[PBEsol] Pd5YP in P4/mmm: electrical resistivity of a square nanowire 8 nm wide at 300 K = 49.9 μΩ cm
[PBEsol] Mo3Ti in Fm-3m: electrical resistivity of a square nanowire 8 nm wide at 300 K = 16.5 μΩ cm, phonon-limited mass resistivity at 300 K = 64.2 μΩ cm g/cm³
[PBEsol] YCaSi2 in Amm2: electrical resistivity of a square nanowire 8 nm wide at 300 K = 21.4 μΩ cm
[PBEsol] Ru2SrAs2 in I4/mmm: electrical resistivity of a square nanowire 8 nm wide at 300 K = 42.8 μΩ cm
[PBEsol] Ru2RaB2 in I4/mmm: electrical resistivity of a square nanowire 8 nm wide at 300 K = 116.4 μΩ cm
[PBEsol] SnZnK7Rb in P3m1: electrical resistivity of a square nanowire 8 nm wide at 300 K = 27.4 μΩ cm
[PBEsol] Th3Be2Si3H in P-62m: electrical resistivity of a square nanowire 8 nm wide at 300 K = 84.3 μΩ cm
[PBEsol] Mg2PdPt in I4/mmm: electrical resistivity of a square nanowire 8 nm wide at 300 K = 11.1 μΩ cm
[PBEsol] rock-salt TiN in Fm-3m: electrical resistivity of a square nanowire 8 nm wide at 300 K = 18.4 μΩ cm
[PBEsol] Sc4N3S in R-3m: electrical resistivity of a square nanowire 8 nm wide at 300 K = 28.8 μΩ cm
[PBEsol] Al2LaSi2 in P-3m1: electrical resistivity of a square nanowire 8 nm wide at 300 K = 25.6 μΩ cm
[PBEsol] SnPbBaLi in Cmcm: electrical resistivity of a square nanowire 8 nm wide at 300 K = 44.7 μΩ cm
[PBEsol] ScSbTe in P4/nmm: electrical resistivity of a square nanowire 8 nm wide at 300 K = 46.7 μΩ cm
[PBEsol] Be2CuNi2Si in P-3m1: electrical resistivity of a square nanowire 8 nm wide at 300 K = 15.7 μΩ cm
[PBEsol] TiSiS in P4/nmm: electrical resistivity of a square nanowire 8 nm wide at 300 K = 48.8 μΩ cm
[PBEsol] BeZrB in P63/mmc: electrical resistivity of a square nanowire 8 nm wide at 300 K = 24.7 μΩ cm
[PBEsol] IrCa2H6 in Fm-3m: electrical resistivity of a square nanowire 8 nm wide at 300 K = 48.1 μΩ cm
[PBEsol] Th2SbP in R-3m: electrical resistivity of a square nanowire 8 nm wide at 300 K = 49.8 μΩ cm
[PBEsol] half-Heusler RuZrSb: electrical resistivity of a square nanowire 8 nm wide at 300 K = 67.1 μΩ cm
[PBEsol] RhTe2 in C2/m: electrical resistivity of a square nanowire 8 nm wide at 300 K = 60.4 μΩ cm
[PBEsol] YSbTe in I4/mmm: electrical resistivity of a square nanowire 8 nm wide at 300 K = 51.4 μΩ cm
[PBEsol] Al3PdLa3Ge2 in P-62m: electrical resistivity of a square nanowire 8 nm wide at 300 K = 106.1 μΩ cm